a mean-field microkinetic model on rev-vdW-DF2 (worse than guessing on published processes) gives thermal ALD of PtSi on Si-terminated PtSi(011) (axes b < a < c) from Pt(MeCp)(CH3)3, then SiH4 (doses: 10 Pa for 2 s then 100 Pa for 10 s, with 5 s purges) (remark: this model missed its lab check; growth from the precursor alone may be false; the model has no sink for the precursor's carbon, so any that stays limits growth; saturation is unsure, as dense layers rebuild the surface; no growth of PtSi, with solid SiC favoured; that may be false, as this functional puts deposition too far uphill; not yet steady) a net Pt growth per cycle (100 °C) of 0.00 atoms/nm² and a net Si growth per cycle (100 °C) of 0.00 atoms/nm².